Computed values

[r2SCAN+SOC] Ta2Nb2Ru [I4/mmm]: DOS near EF (about ±0.2 eV) = 0.581 states/eV per atom
[TASK] NiSiP2 [P3m1], (11-20) surface, 5.2 Å film: work function = 4.85 eV
[TASK] InMnVF6 [P312], neutral O in an interstitial position, cell size N_atoms = 27: total spin moment ms of the cell = 19 Bohr magnetons, highest spin magnetic moment among all atomic sites = 4.675 Bohr magnetons
[MACE-MPA-0 (machine-learned potential)] VW4Ge2Si8 [Fmm2], neutral antisite vanadium on the Ge sublattice, 45-atom host supercell, chemical potentials taken from the elemental phases: defect formation energy = 0.41 eV